First-principles data

Within rev-vdW-DF2, the surface reaction Ir(CH2CCH2)* ⟶ Ir* + CH2CCH2* over Si-terminated IrSi (011) (b < a < c) bearing 16.5 Si per nm² of precoverage (A = 1.57 nm²) (remark: the surface itself rearranges; the barrier may be too low, as DFT didn't follow the whole path) is found to have a Ir-C distance in the transition state (breaking bond) of 3.09 Å, a magnitude of the transition state's imaginary frequency (rigid slab) of 121 cm-1, a net Bader charge on the adsorbate in the transition state of -2.29 e and a zero-point correction to the forward barrier of -0.08 eV. Within rev-vdW-DF2, dissociation of adsorbed Ir(CO) into Ir* and CO* on Ir(100) is found to have a Ir-C distance in the transition state (breaking bond) of 2.40 Å, a magnitude of the transition state's imaginary frequency (rigid slab) of 125 cm-1, a net Bader charge on the adsorbate in the transition state of -0.20 e and a zero-point correction to the forward barrier of -0.02 eV.